DFT results

According to PBEsol on HSE06 bands with spin–orbit coupling, alpha-molybdenum ditelluride (+0.5% uniaxial strain along [11-20]) has an electron mobility at 300 K (along the stress) of 133.4 cm²/(V s), an electron mobility at 300 K (across the stress, on average) of 146.7 cm²/(V s), a hole mobility at 300 K (mean over directions) of 82.96 cm²/(V s), a hole mobility at 300 K (along the stress) of 102.8 cm²/(V s) and a hole mobility at 300 K (across the stress, on average) of 73.04 cm²/(V s). According to PBEsol on HSE06 bands with spin–orbit coupling, AlBP2 in P-4m2, #115 (-1% uniaxial strain along [110]) (remark: doubtful) has an electron mobility at 300 K (along the stress) of 353.5 cm²/(V s) and a hole mobility at 300 K (across the stress, on average) of 581.9 cm²/(V s).